crystal, theory, remark, result
Pm-3m TiRu(110) on Pbcn CaNb2O6(010), r2SCAN+rVV10 with HSE06 band edges, this method failed a lab check: a barrier's change between two metals on one substrate, Ec − EF at the interface 0.836 eV; EF − Ev at the interface 4.45 eV
CaMg2As2(0001)/ZnGeO3(0001) junction, r2SCAN+rVV10 with HSE06 band edges, -, barrier height for holes going from CaMg2As2 to ZnGeO3 3.67 eV; barrier height for electrons going from ZnGeO3 to CaMg2As2 1.05 eV
Sm/CdZnTe2(001) contact, r2SCAN with HSE06 band edges, this method failed a lab check: a barrier's change between two contacts on one III–V crystal; this method failed a lab check: a barrier's change between two nitrides or other such compounds on Si or Ge; 4f levels left out, Ec − EF at the interface 0.179 eV; EF − Ev at the interface 1.30 eV
"I4/mmm BaO2(001) on Pmc21 AlInN2(010) [wurtzite (10-10)], fit 3", r2SCAN+rVV10, -, work of separation (WoS) 0.760 J/m^2; smallest cross-interface atomic separation 2.29 Å; interfacial dipole -1.08 eV